Mn2Co21B6 (Fm-3m); r2SCAN meta-GGA; volumetric swelling on hydrogen uptake 4.0 %; average binding energy of interstitial H -0.16 eV; moles of H atoms taken up per mole of host formula units 6; decomposition energy after filling with hydrogen (negative if stable) 64 meV atom⁻¹; average volume change per H atom added 1.9 Å³